Simulation summary

At the DFT-r2SCAN level, GaZn2Ge [R3m] shows a DOS within ~0.2 eV of E_F of 0.358 states/eV per atom, an average electron speed at the Fermi level of 11.53 10⁵ m/s, an intraband plasma frequency ω_p (isotropic average) of 9.117 eV, a basal-plane Drude plasma energy ħω_p of 8.017 eV, an unscreened plasma frequency along c of 10.99 eV and a mean ρ_0 × λ over crystal directions of 7.692 10⁻¹⁶ Ω m². According to DFT-PBEsol, MoWAl [I4mm] has a DOS within ~0.2 eV of E_F of 0.767 states/eV per atom, an average electron speed at the Fermi level of 3.526 10⁵ m/s, an isotropic shear modulus μ (Hill approximation) of 97.99 GPa, a modulus of elasticity (Hill average) of 255.2 GPa, a second-order elastic constant C11 of 343.4 GPa and a second-order elastic constant C12 of 164.0 GPa. At the r2SCAN+SOC level, MgAgInSn [P3m1] (on the lattice of MgPdInSn) shows a DOS within ~0.2 eV of E_F of 0.263 states/eV per atom and an average electron speed at the Fermi level of 9.309 10⁵ m/s. At the TPSS level, CdTaN2 [P4/mmm] shows a DOS within ~0.2 eV of E_F of 0.252 states/eV per atom and an average electron speed at the Fermi level of 6.847 10⁵ m/s.